Computed values

aqueous [In(C2H2O2S)(H2O)4]⁺, octahedral, singlet, ligand bound by 1 carboxyl O and 1 thiol S; ligand, in any protonation state: thioglycolate
functional: B3LYP-D4/C-PCM with 12 explicit outer waters
mean length of the In–O bonds to the ligand's carboxyl donors: 2.197 angstrom
mean bond length from In to the ligand's thiol S: 2.505 Å
In–water bond distance (avg.): 2.227 angstrom
number of hydrogen bonds accepted from the solute by outer-shell water molecules: 8
total number of HBs accepted from the outer solvating waters: 3

[In(C2O4)2(H2O)2]− in water, octahedral, singlet, ligand bound by 4 carboxyl O; ligand, in any protonation state: oxalate
functional: B3LYP-D4/C-PCM with 12 explicit outer waters
mean length of the In–O bonds to the ligand's carboxyl donors: 2.186 angstrom
In–water bond distance (avg.): 2.192 angstrom
number of hydrogen bonds accepted from the solute by outer-shell water molecules: 4
total number of HBs accepted from the outer solvating waters: 8